According to r2SCAN+rVV10, a free-standing (110) film of 5 cation layers cut from α-PbO2-type (Pbcn) TiO2 (indexed on a 4.5 × 5.5 × 4.9 Å cell, bare) (remark: not checked against measurements) has an average bond length in cation layer 1 from the surface (averaged over both surfaces) of 1.909 Å, an average bond length in cation layer 2 from the surface (averaged over both surfaces) of 1.940 Å and an average bond length in cation layer 3 from the surface (averaged over both surfaces) of 1.942 Å.
According to ωB97M-V//ωB97X-D3(BJ), the gas-phase dissociation RhH2Cl → RhHCl + H (remark: not checked against measurements; a species has a lower, rearranged form) has a bond strength (BDE, 0 K) of 2.65 eV.
According to scalar-relativistic Hartree-Fock, a neutral Ca atom interacting with a neutral Se atom in vacuum (lowest electronic state found, unrestricted calculation) (remark: unlike r2SCAN's) has a N$_α$ − N$_β$ at R = 1.3 Å of 2 and a N$_α$ − N$_β$ at R = 1.6 Å of 2.
At the ωB97M-V//ωB97X-D3(BJ) level, the gas-phase dissociation Sn(CH2tBu)Cl3⁺ → Sn(CH2tBu)Cl2⁺ + Cl (remark: not checked against measurements; the ion is at best metastable) shows a 0 K dissociation energy of 1.45 eV.
According to DFT (r2SCAN), wurtzite AlN co-doped with Ca (8.33% of cation sites) and Ti (8.33% of cation sites) ((0001)-oriented film at +3% biaxial strain, single Al$_{40}$Ca$_4$Ti$_4$N$_{48}$ special quasirandom structure) (remark: not checked against measurements) has a lattice parameter a of 3.279 Å and a cell length c of 4.902 Å.
According to CCSD(T)//ωB97X-D3(BJ), the gas-phase dissociative ionization e⁻ + BH(OMe) → B(OMe) + H⁺ + 2 e⁻ (remark: not checked against measurements) has a 0 K thermochemical threshold energy of 15.88 eV.
According to r2SCAN-D4//ωB97X-D3(BJ), the gas-phase ion-pair formation e⁻ + AlCp → Al⁺ + Cp⁻ + e⁻ (remark: not checked against measurements) has a 0 K thermochemical threshold energy of 8.37 eV.
According to optB88-vdW//rev-vdW-DF2, adsorbed MoOCl$_4$ + adsorbed H → adsorbed MoOCl$_3$ + adsorbed HCl on Si-terminated tetragonal MoSi$_2$(112) (remark: the same calculation in rev-vdW-DF2 missed its lab check; the surface itself rearranges; further bonds break past the saddle) has a reaction barrier referenced to the separately adsorbed reactants of 2.13 eV.
According to r2SCAN+rVV10//rev-vdW-DF2, the reaction Co(acac)2(g) + 2 SiH4(g) → CoSi2(s) + CH3CHCHC(CH3)O(g) + CH3CCH(g) + HCHO(g) + CO(g) + 3 H2(g) + H2O(g) (acac: acetylacetonate) (remark: this method missed its lab check, putting depositions too far uphill) has an electronic contribution to the reaction energy of 3.07 eV, a Gibbs reaction energy at 200 °C, all gases at 1 bar each of -0.73 eV, a Gibbs reaction energy at 300 °C, all gases at 1 bar each of -1.46 eV and a Gibbs reaction energy at 400 °C, all gases at 1 bar each of -2.20 eV.
According to PBE0-D3(BJ)//ωB97X-D3(BJ), the gas-phase dissociation GeCl2(NEt2) → GeCl2 + NEt2 (remark: not checked against measurements) has a bond strength (BDE, 0 K) of 1.23 eV.
According to LAK + Boltzmann transport with a constant relaxation time, intermetallic SrSn in #63 (structure optimized with r2SCAN, axes chosen so that b > a > c) (remark: the same calculation in r2SCAN missed its lab check on Hall coefficients for a constant mean free path; the mean Hall coefficient's sign depends on the scattering that is assumed; so anisotropic that a polycrystal's value can lie far from the mean) has an ordinary low-field Hall coefficient R$_H$ for B ∥ a at 295 K (negative for electrons) of -6.23 ×10⁻¹⁰ m³/C, an ordinary low-field Hall coefficient R$_H$ for B ∥ b at 295 K (negative for electrons) of 23.3 ×10⁻¹⁰ m³/C, an ordinary part of the weak-field Hall coefficient at 295 K for H//c (R$_H$ < 0 if electron-like) of 4.33 ×10⁻¹⁰ m³/C and a direction-averaged initial slope dρ_H/dB of the ordinary Hall resistivity at 295 K (negative if electron-like) of 7.15 ×10⁻¹⁰ m³/C.
At the PBEsol on r2SCAN+rVV10 geometries level, the (10$\bar{1}$0) 180° domain wall in wurtzite Al$_{0.500}$Mg$_{0.250}$Si$_{0.250}$N (zigzag IDB*, single disorder realization, 216 sites) (remark: not checked against measurements) shows a domain wall energy density of 220 mJ/m² and a mean ΔE$_{DW}$,mig (flat wall, single step) of 464 mJ/m².
According to HSE06 (relaxed in HSE06), amorphous gallium zinc oxide (5:1 Ga:Zn) with one O replaced by F (on a threefold-coordinated O site with Ga neighbors at 1.83, 1.86 and 1.93 Å in the pristine host) (remark: a learned potential made the glass; not checked against measurements; one site in one model) has an energy change on filling the oxygen vacancy from ½F$_2$ (charge 0 before and +1 after, Fermi level at the conduction band edge, negative if favourable) of -3.36 eV and an energy change on filling the oxygen vacancy from ½F$_2$ (charge +2 before and +1 after, Fermi level at the conduction band edge, negative if favourable) of -5.62 eV.
According to rev-vdW-DF2, the reaction Ir(MeCp)(chd)(g) + 15/2 H2(g) → Ir(s) + C6H6(g) + 6 CH4(g) (chd: 1,3-cyclohexadiene) (remark: this method missed its lab check, putting depositions too far uphill) has an electronic contribution to the reaction energy of -7.21 eV, a Gibbs reaction energy at 200 °C, all gases at 1 bar each of -5.76 eV, a Gibbs reaction energy at 300 °C, all gases at 1 bar each of -5.68 eV and a Gibbs reaction energy at 400 °C, all gases at 1 bar each of -5.56 eV.
According to DFT (r2SCAN), β-Ga2O3 (C2/m) with I on 2.78% of the O sites (1.6×10²¹ cm⁻³) (periodic array of neutral dopants, site beside 3 Ga (1 of them tetrahedral), at the undoped r2SCAN lattice, no spin-orbit coupling) (remark: not checked against measurements; forms that distort the whole host were lower) has a Fermi level relative to the conduction band minimum in the rigid-band model of the undoped host with the same number of electrons of 1.358 eV and a rigid-band DOS at E$_F$ of the host at the same n-type carrier concentration of 2.3e+21 per eV per cm³.
According to rev-vdW-DF2, solid In2(C10H22N2O2)(Me)4 (C10H22N2O2 has SMILES CC(C)(C)N([O-])CCN([O-])C(C)(C)C) (hypothetical C2/c molecular crystal with 2 formula units in the primitive cell, packing taken from the Ga analog) (remark: the real compound may be bridged, and far less volatile) has a ρ of 1.662 g/cm³ and a length of the unique-axis lattice vector of 7.739 Å.
At the RPBE ΔSCF on r2SCAN+rVV10 geometries level, a Cl atom (in ClHSi; bonded to Si, and to Ru of the surface) of reacted SiH3Cl (split into ClHSi (on O and Ru) and 2 × H (on Ru)) on Ru(0001), with a quarter layer of O in hcp hollows (2×2) (coverage 0.99 per nm²) (remark: its lab check passed, but had no case like this; other products may be lower) shows a BE(Cl 2p3/2) relative to the Fermi edge with single-line experimental calibration of 198.98 eV.
According to r2SCAN+rVV10, one Li atom on a perfect, vacancy-free 1T-PtSe$_2$ ML sheet (freestanding) (transition state for permeation through the layer) has an absolute out-of-plane displacement from the sheet mid-plane of 0.24 Å, a net Bader charge of Li of 0.84 e, a site-projected moment of Li (Hirshfeld scheme) of 0.03 μB, a N↑ − N↓ of 1 μB, a closest Li–Se distance of 2.17 Å and a closest Li–Pt distance of 2.18 Å.
According to DFT (PBEsol), In at the Σ9 (221)[1-10] symmetric tilt grain boundary in bcc Mo (one solute atom per 0.89 nm²) (remark: the same calculation in r2SCAN missed its lab check) has a solute segregation energy to the lowest-energy site from a substitutional site in bulk Mo (negative if bound) of -1.21 eV.
According to DFT (r2SCAN), the N_O defect in amorphous InGaZnO$_4$ (charge +1, as N bonded to an O, with O bonded to In at 2.15 Å, In at 2.57 Å, and N bonded to Ga at 1.93 Å, In at 2.10 Å, In at 2.24 Å) (remark: a learned potential made the glass; the holes would rather be in the valence band) has a R_O-N of 1.533 Å, a highest harmonic vibrational frequency of the defect atoms (host fixed) of 783 cm-1, a Bader effective charge of that O of -0.87 e and a Bader effective charge of that N of -0.94 e.
According to DFT (r2SCAN), intermetallic Mg$_2$Au in #62 (geometry optimized at the r²SCAN level, axis convention b < a < c) has a ρ₀λ product along a (constant mean free path approximation) of 12.0 ×10⁻¹⁶ Ω m², a (ρ₀λ)_b, constant mean free path of 10.1 ×10⁻¹⁶ Ω m², a ρ₀λ product along c (constant mean free path approximation) of 10.3 ×10⁻¹⁶ Ω m² and a ρ·λ (constant-MFP model, with ρ taken as 3/Tr σ) of 10.8 ×10⁻¹⁶ Ω m².
At the r2SCAN+rVV10//rev-vdW-DF2 level, Cu(cyclo[CCH2CH2CHCHCH2CH2CH]) adsorbed on Al-terminated θ-CuAl2(001) (remark: the same calculation in rev-vdW-DF2 missed its lab check; the surface itself rearranges) shows an E$_f$ [reference phases: Cu(s), CH$_4$(g), H$_2$(g)] of 8.56 eV.
At the HSE06 on r2SCAN+rVV10 geometries level, Pca2₁ HfO$_2$ with 6.25% Si on the cation sites ((001) layer under equibiaxial strain of -2%, one Hf$_{30}$Si$_2$O$_{64}$ special quasi-random cell, domain-wall-free switching with interchange of spacer and polar sublayers) (remark: not checked against measurements) shows a polarization reversal barrier of 55.5 meV per formula unit.
At the r2SCAN+rVV10 level, a shorted capacitor of wurtzite AlN (0001) between VN(001) electrodes (8 cation planes thick, rock-salt VN strained to fit the film, abrupt single-domain model, planes counted from the interface that the polarization points away from) (remark: not checked against measurements; the electrode is strained by up to 7.3%; an electrode reconstructed) shows an average cation charge from Bader analysis in cation layer 7 of 2.40 e and an average cation charge from Bader analysis in cation layer 8 of 2.37 e.
At the HSE06-D3(BJ)//r2SCAN+rVV10 level, the etch step (*O)Si(OH)3 + H2O(g) → *OH + Si(OH)4(g) (H2O breaking the last Si-O back bond; once the site has reacted with 2 H2O) on a-SiO$_2$ (4.1 OH/nm²) (surface Si with pre-reaction bonds to O of 1.61, 1.61, 1.63 and 1.65 Å, of which the 1.63 Å one breaks, lateral cell area 1.45 nm²) (remark: one patch of a glass that a learned potential made; one site of one small amorphous model; the surface is metastable, as it has a lower form) shows a calculated E$_{gap}$ (thin slab, incl. surface states, before reaction) of 7.34 eV, an energy of the highest occupied state of the initial slab, referenced to vacuum of -8.98 eV, a slab LUMO energy vs. vacuum before the reaction step of -1.64 eV, a calculated band gap E$_g$ of the thin slab after reaction (surface states included, any gas-phase product removed) of 7.30 eV, an E$_{HOMO}$ − E$_{vac}$ of the slab (after the step, any gaseous product desorbed) of -9.11 eV and a vacuum-referenced energy of the slab's lowest unoccupied state after reaction and desorption of any volatile product of -1.81 eV.
At the DFT (r2SCAN) level, Hf$_{0.5}$Zr$_{0.5}$O$_2$ in the tetragonal P42/nmc structure with Gd replacing 12.5% of the cations, charge-balanced by vacancies on 3.12% of the O sites (in-plane lattice fixed to the polar phase's (001) plane at +2% biaxial strain, most stable orientation of this phase, one Hf$_{14}$Zr$_{14}$Gd$_4$O$_{62}$ special quasirandom structure) (remark: not checked against measurements; the tetragonal cell is distorted, and is tetragonal only on average) shows a minimum pseudocubic lattice parameter of 5.077 Å, a length of the middle pseudocubic axis of 5.200 Å and a long-axis lattice parameter of the pseudocubic cell of 5.391 Å.
At the ωB97M-V//ωB97X-D3(BJ) level, the appearance of N⁺ from gaseous CH$_2$FCN under electron impact (co-products: CH$_2$FC + 2 e⁻) (parent molecule: fluoroacetonitrile) shows a 0 K thermochemical threshold energy of 23.45 eV.
At the PBE0-D3(BJ)//ωB97X-D3(BJ) level, gaseous Ni(EtCp)H (name: (ethylcyclopentadienyl)hydridonickel) (remark: the singlet is spin-contaminated, so the true gap is probably about twice this) shows a ΔE$_{elec}$(singlet − triplet) of 0.40 eV.
At the ωB97M-V//ωB97X-D3(BJ) level, the gas-phase electron-impact dissociative ionization e + InBr$_2$I → InBr$_2$⁺ + I + 2e (remark: not checked against measurements) shows a 0 K thermochemical threshold energy of 10.32 eV.
At the r2SCAN+rVV10 level, a short-circuited CoSi$_2$(001)/Hf$_{0.5}$Zr$_{0.5}$O$_2$(001)/CoSi$_2$(001) capacitor with a ferroelectric Pca2_1 film and Si-terminated electrodes (16 cation planes thick, ordered alloy, fluorite-type CoSi2 strained to fit the film, abrupt single-domain model, polarization counted from cubic fluorite, planes counted from the interface that the polarization points away from) (remark: not checked against measurements; the electrode is strained by up to 5.1%) shows an average cation charge from Bader analysis in cation layer 13 of 2.67 e, an average cation charge from Bader analysis in cation layer 14 of 2.67 e, an average cation charge from Bader analysis in cation layer 15 of 2.66 e and an average cation charge from Bader analysis in cation layer 16 of 2.30 e.
According to harmonic transition-state theory on r2SCAN+rVV10//rev-vdW-DF2, C$_2$H$_2$* dissociation to 2 CH* on Rh(111) pre-covered with 23.8 B atoms/nm² (slab cell with a surface area of 1.01 nm²) (remark: the same calculation in rev-vdW-DF2 missed its lab check on clean surfaces' barriers; the layer has a lower arrangement that the search missed; the surface itself rearranges; counts from the reactant's rearranged layer; the top may be too high, as its layer is in a higher form than the reactant's; the slab's lower magnetic state isn't used) has a base-10 logarithm of the reactive sticking coefficient at 300 °C of 0.0.
At the r2SCAN on r2SCAN+rVV10 geometries level, Al(Hf) substitutional point defect at the 180° domain wall with (010) wall plane in FE orthorhombic Pca2_1 HfO$_2$ (Pbca-like wall, tetragonal mode reversed, polar layers in registry, charge state -1, defect at (0, 0, 0) in the nonpolar parent cell, one defect per 53 Å² of wall) (remark: not checked against measurements; uncorrected for its images' field, which can attract the wall) shows an E$_b$ to the domain wall (positive if attractive) of 0.012 eV and an abs(ΔE) between the two domains of 0.000 eV.